r2SCAN+rVV10 run on AgAuCF6 [P-1] finished: density = 5.91 g/cm³, energy above competing phases = 46 meV/atom, states at Fermi level = 0.09 per eV per atom
r2SCAN run on zinc molybdenum oxide (Zn2MoO5) [C2/c] finished: density = 4.32 g/cm³, energy above competing phases = 77 meV/atom, cohesive energy = 4.67 eV/atom
r2SCAN+U+rVV10 run on lead titanium oxide (Pb2TiO3) [Cmcm] finished: density = 8.62 g/cm³, energy above competing phases = 282 meV/atom, states at Fermi level = 0.19 per eV per atom
r2SCAN run on niobium rhodium boride (Nb2Rh2B3) [Cm] finished: density = 8.87 g/cm³, energy above competing phases = 27 meV/atom, cohesive energy = 6.71 eV/atom, states at Fermi level = 0.30 per eV per atom
r2SCAN run on bismuth ruthenium oxide (Bi6RuO12) [P-1] finished: density = 9.02 g/cm³, energy above competing phases = 25 meV/atom, cohesive energy = 4.06 eV/atom
r2SCAN+U+rVV10 run on calcium manganese aluminum oxide (CaMnAl2O6) [C2/m] finished: density = 3.61 g/cm³, energy above competing phases = 24 meV/atom
r2SCAN run on W-Cu-Sn compound W2CuSn [F-43m] finished: density = 14.21 g/cm³, energy above competing phases = 566 meV/atom, cohesive energy = 5.21 eV/atom, states at Fermi level = 0.65 per eV per atom
r2SCAN run on BaGa5Si3 [Pmm2] finished: density = 4.85 g/cm³, energy above competing phases = 185 meV/atom, cohesive energy = 3.46 eV/atom, states at Fermi level = 0.15 per eV per atom
r2SCAN+rVV10 run on Mo3N5SiSn [P-3] finished: density = 6.44 g/cm³, energy above competing phases = 40 meV/atom, states at Fermi level = 0.10 per eV per atom
r2SCAN+rVV10 run on AlGeLaS5 [P21/c] finished: density = 3.48 g/cm³, cohesive energy = 4.74 eV/atom
r2SCAN+U+rVV10 run on BrFe9H4O15 [P1] finished: density = 4.09 g/cm³, energy above competing phases = 58 meV/atom
r2SCAN run on MgGa2MoS6 [C2/c] finished: density = 3.68 g/cm³, cohesive energy = 3.94 eV/atom